compound, space group, measured, functional, remark, result
HfEu2BaO6, "C2/m, monoclinic", -, the free ion's multiplets, -, 300 K effective moment of the f-block ion in the free-ion limit 3.1 μ_B
MnCaF5, "C2/c, monoclinic", -, r2SCAN+U+rVV10, -, magnetic moment 0.00 μ_B/atom
Tl2InGaSe4, I-42m, -, r2SCAN+rVV10, -, mass density 7.02 g/cc; energy above the convex hull of competing phases 1 meV/atom; cohesive energy Ec 3.32 eV/atom
MnBaO2, "Cmcm, orthorhombic", -, r2SCAN+rVV10, -, E_f -2.44 eV/atom
BaSnB2O6, "R-3, rhombohedral", -, r2SCAN+rVV10, -, volume per atom 12.8 Å³ per atom
Mn4NiNa2Cl13, "P-1, triclinic", -, r2SCAN+U, the magnetic order is undecided, largest local moment 4.46 μ_B; volume magnetization μ0M 0.30 T; energy change from FM to the most stable non-FM ordering -1 meV per magnetic atom
Ni6VSi, "P4/mmm, tetragonal", -, r²SCAN, -, modulus of rigidity 112 GPa; elastic modulus (E) 290 GPa
CrSO4F, "I-4, tetragonal", -, r2SCAN+U, -, E_f -2.00 eV/atom
Ga3Zr2Lu, "Cmcm, orthorhombic", -, r²SCAN, -, cohesive energy Ec 4.72 eV/atom; DOS(EF) 0.59 per eV per atom
Ti5Se4S2Cl8, P3, -, r2SCAN+rVV10, -, volume per atom 26.3 Å³ per atom
GaPtRuUSi, "P4/nmm, tetragonal", -, r²SCAN, -, mass density 11.95 g/cc; cohesive energy Ec 5.86 eV/atom; DOS(EF) 0.622 per eV per atom
vanadium monoxide, "Pm-3m, cubic", "VO (NaCl type, Fm-3m): formation enthalpy -431 kJ/mol", r²SCAN, -, E_f -2.20 eV/atom